Calculated properties

At the DFT-LDA level, Na2TaNbO6 [R3] (remark: doubtful: it includes the strain energy of another functional's geometry) shows an enthalpy of mixing ΔH$_{mix}$ from the R$\bar{3}$ end members NaNbO$_3$ and NaTaO$_3$ of 0.921 meV atom⁻¹.